{"formula": "Ti-doped Σ7 (321)[-111] symmetric tilt grain boundary in fcc Rh", "case": "one solute per 0.81 nm² of boundary area", "xc": "PBEsol", "remark": "the same calculation in r2SCAN missed its lab check", "solute segregation energy to the lowest-energy site from a substitutional site in bulk Rh (negative if bound) [eV]": -0.05}